compound  case  theory  remark  result
porous low-k organosilicate glass (SiCOH) with two methyl groups per three Si atoms (simulated as Si27C18O45H54)  reaction Si-CH3 + H2O → Si-OH + CH4 of one molecule with one Si-CH3 bond, transition-state geometry for breaking one typical 1.84 Å bond joining the target Si (neighbors: 3 O, 1 C) to the leaving C (neighbors: 3 H, 1 Si, angles to this bond 111°, 111° and 111°)  r2SCAN+rVV10  the glass is a bond-switching model  imag. freq. (rest of host fixed) 1122 cm⁻¹; d(Si–C) between the attacked and leaving atoms 2.16 Å; d(Si–O) between the attacked atom and the O from the molecule 1.85 Å; distance between the O of the molecule and the transferred H 1.24 Å; internuclear distance r from the migrating H to the leaving-group C 1.34 Å
hydrogenated amorphous SiCN with 39 atomic percent hydrogen (simulated as Si36N22C28H54)  reaction Si-CH3 + HF → Si-F + CH4 of one molecule with one Si-CH3 bond, saddle-point configuration for a single 1.86 Å bond chosen for a low saddle-point energy, nearest neighbours 2 N and 2 C for the attacked Si, 3 H and 1 Si for the leaving C, angles to the bond at the latter 110°, 111° and 112°  r2SCAN+rVV10  the glass is a bond-switching model  imag. freq. (rest of host fixed) 529 cm⁻¹; d(Si–C) between the attacked and leaving atoms 2.14 Å; d(Si–F) between the attacked atom and the F from the molecule 2.12 Å; distance between the F of the molecule and the transferred H 1.31 Å; internuclear distance r from the migrating H to the leaving-group C 1.25 Å